Compound  Case  Theory  Remark  Intrinsic activation energy (relative to the adsorbed reactant) [eV]  Transition state energy with respect to the separated reactants [eV]  Reverse barrier from the adsorbed products [eV]  max_(i<j) (E<sub>j</sub> − E<sub>i</sub>) along the reaction path, including desorption [eV]
α-cristobalite SiO2(101) with 4.9 F per nm²  ligand transfer F* + HfCl4 → Cl* + HfFCl3, which hands Cl to a top Si atom (originally bonded to 3 O and 1 F), 1.63 nm² cell  ωB97M-V//r2SCAN+rVV10  r2SCAN+rVV10 missed its lab check on barriers; a higher saddle may lie on the way  0.98  0.50  0.71  0.98